Calculated properties

Rb2MgH4 (space group Pnma, No. 62) / HSE06 / calculated band gap: 4.97 eV
δ′-SrSiO3 / HSE06 / calculated band gap: 6.51 eV